First-principles data

According to optPBE-vdW, hexagonal vanadium tantalum germanide (VTaGe) [P-62m] has an energy of formation of -0.29 eV per atom.
According to DFT (PBEsol), Cu3NiV4O14 [P1] (remark: doubtful: the cell isn't fully relaxed) has an energy of formation of -1.71 eV per atom.
At the PET-OMat-S (machine-learned potential) level, tetragonal Mg5AgIn4 intermetallic [P4/mmm] shows an energy of formation of -0.13 eV per atom.
At the DFT (PBEsol) level, orthorhombic CaZnAl intermetallic [Imm2] shows an energy of formation of -0.31 eV per atom.
At the LAK level, tetragonal magnesium germanide (Mg3Ge2) [P4/mbm] (remark: doubtful: it includes the strain energy of another functional's geometry) shows an energy of formation of -0.03 eV per atom.
At the DFT (PBEsol) level, monoclinic SbAs2Se6 [C2/c] shows an energy of formation of -0.06 eV per atom.
At the r2SCAN meta-GGA level, hexagonal ScIrGa intermetallic [P-62m] shows an energy of formation of -0.93 eV per atom.
According to PET-OMat-S (machine-learned potential), orthorhombic cesium rubidium iodide (CsRb4I5) [Immm] has an energy of formation of -1.62 eV per atom.
According to DFT-LDA, tetragonal scandium zirconium nitride (ScZr4N5) [I4/m] (remark: doubtful: it includes the strain energy of another functional's geometry) has an energy of formation of -2.31 eV per atom.
According to r2SCAN meta-GGA, CaMgAg5 [I-4m2] has an energy of formation of -0.20 eV per atom.
At the DFT-LDA level, PtNb2Te6 [C2/m] (remark: doubtful: it includes the strain energy of another functional's geometry) shows an energy of formation of -0.39 eV per atom.
According to DFT-LDA, monoclinic silver palladium oxide (Ag2PdO2) [C2/m] (remark: doubtful: it includes the strain energy of another functional's geometry) has an energy of formation of -0.35 eV per atom.
At the r2SCAN meta-GGA level, rhombohedral Rh2AgSn4 intermetallic [R-3m] shows an energy of formation of -0.29 eV per atom.
According to r2SCAN+D3(BJ), a sheet of TaWMoSe6 [Cm] (1 layer) has an energy of formation of -0.66 eV per atom.
According to HSE06 hybrid DFT, rhombohedral BaMg2Ag2Ga2 intermetallic [R-3m] (remark: doubtful: it includes the strain energy of another functional's geometry) has an energy of formation of -0.28 eV per atom.
According to WC, HgZn3Se3Te [Pm] (remark: doubtful: it includes the strain energy of another functional's geometry) has an energy of formation of -0.44 eV per atom.